| Formula | Space group | System | Functional | Remark | Surface energy per unit area [J/m^2] |
|---|---|---|---|---|---|
| Ti6AuSb | Pm-3 | (221) surface | DFT (r2SCAN) | - | 1.98 |
| tetragonal Y₄As₂O(100) | I4/mmm | - | r²SCAN+rVV10 | - | 0.86 |
| Pb8PdSn7Te16 | Cm | (11-1) surface | DFT (r2SCAN) | - | 0.29 |
| orthorhombic InSm₃S₆(110) | Pnnm | - | DFT (r2SCAN) | - | 0.77 |
| hexagonal vanadium digermanide(112̄0) | P6₂22 | - | DFT (r2SCAN) | - | 1.29 |
| orthorhombic SnTbGe(111) | Cmcm | - | DFT (r2SCAN) | - | 0.84 |
| monoclinic NbTe₃(101̄) | P2₁/m | - | rev-vdW-DF2 | - | 0.12 |
| triclinic Mo₃WIn₁₇O₃₆(012̄) | P1 | - | DFT (r2SCAN) | - | 0.80 |
| orthorhombic Au₅Li₆Na(112) | Immm | - | DFT (r2SCAN) | - | 0.59 |
| Fe2VAl | Fm-3m | (100) surface, no spin | DFT (PBEsol) | - | 3.70 |
| tetragonal SnAlAgS₄(110) | P4₁22 | - | DFT (r2SCAN) | - | 0.46 |
| triclinic CuIn₈P₇F₄₈(101̄) | P1 | - | DFT (r2SCAN) | may be polar | 0.22 |
| tetragonal MoZnSr₂O₆(112) | - | - | r²SCAN+rVV10 | - | 1.23 |
| monoclinic VTiO₄(201) | C2/m | - | DFT (r2SCAN) | - | 0.47 |
| monoclinic In₃Au₄Li₂(100) | C2/m | - | DFT (r2SCAN) | - | 0.55 |
| CaYO2(O2) | Cm | (001) surface | DFT (r2SCAN) | may be polar | 0.62 |
| rhombohedral Pd₄La₃(101̄0) | R3̄ | - | DFT (r2SCAN) | - | 0.94 |
| tetragonal BeCd₄Te₅(100) | I4̄ | - | r²SCAN+rVV10 | - | 0.49 |
| monoclinic Ru₄U₂Dy₃(100) | C2/m | - | DFT (r2SCAN) | - | 1.34 |
| monoclinic TiZr₃Ge₄O₁₂(101) | Pm | - | DFT (r2SCAN) | - | 0.83 |
| monoclinic Zr₂ON₂(401̄) | C2/m | - | DFT (r2SCAN) | - | 1.36 |
| hexagonal ZnNa₆O₄(213̄0) | P6₃mc | - | DFT (r2SCAN) | - | 0.60 |
| Fe2Ir3 | R-3m | (0001) surface | DFT (r2SCAN) | - | 1.79 |
| triclinic LaBN₂(011) | P1̄ | - | DFT (r2SCAN) | - | 1.16 |